{"formula": "willemite-II Si3N4", "xc": "r2SCAN", "remark": "doubtful: it includes the strain energy of another functional's geometry", "structural energy difference relative to the P31c form [meV/atom]": 95.08}